* orthorhombic Ga5Cu4Ca2 (Immm): r²SCAN reflectance at 450 nm 57 %, reflectance at 550 nm 58 %, reflectance at 633 nm 60 %, reflectance at 650 nm 60 %